We ran PET-OMat-S (machine-learned potential) on a neutral Cd interstitial in Pb4CdSTe4 (P-1) (30-atom cell, from the pure elements) and found that its formation energy is 0.96 eV.